{"formula": "PdAg2", "sg": "No. 62", "case": "(001) facet, 9.1 Å film", "xc": "EAM (force field)", "surface energy γ [J/m²]": 1.15}
{"formula": "Y6ZnSe5", "sg": "No. 12", "case": "(010) facet, 12.1 Å film", "xc": "PET-MAD-S 1.6 (machine-learned potential)", "surface energy γ [J/m²]": 0.92}
{"formula": "Pd3Au4Cu", "sg": "No. 12", "case": "(010) facet, 8.0 Å film", "xc": "DFT (r2SCAN)", "surface energy γ [J/m²]": 1.38}
{"formula": "MgAgCl3", "sg": "P21/m", "case": "(010) surface, 13.0 Å film", "xc": "DFT (r2SCAN)", "remark": "doubtful: it includes the strain energy of another functional's geometry", "surface energy γ [J/m²]": 0.25}